First-principles data

Compound & Space group & System & Method & Remark & Result \\
\hline
Cu & Fm-3m & Mn migration by the vacancy mechanism, path: the lowest for long-range travel, on Cu's site, paired with a vacancy of Cu & RPBE & a rival form or path lies close; the same calculation in PBEsol missed its lab check & migration volume (positive if pressure raises the barrier) 1.9 Å³; slope of the migration barrier with tensile biaxial strain in the (111) plane -19 meV/%; slope of the migration barrier with tensile strain under uniaxial stress along [100] (minimum over orientations) -55 meV/%; slope of the migration barrier with tensile strain under uniaxial stress along [100] (maximum over orientations) 28 meV/% \\
As DB [one Al, one Ga, one In back-bonded] near the Al$_{2}$O$_{3}$/As-terminated In$_{0.5}$Ga$_{0.5}$As(001) interface & - & 1.1 Å into the In0.5Ga0.5As from interface 1, the upper As-terminated (001) face of In0.5Ga0.5As against Al2O3, total charge -1, reaction: As-H + H in a bond of the channel → bare As + H2 & HSE06 & one path at one site in one model; the bonds that change differ from those named; the H2 is bound to the site; not checked against measurements & energy of the initial state relative to the neutral dangling bond alone, H2 in the gas and an electron at the conduction edge of In0.5Ga0.5As -0.55 eV; energy of the transition state relative to the neutral dangling bond alone, H2 in the gas and an electron at the conduction edge of In0.5Ga0.5As 0.60 eV \\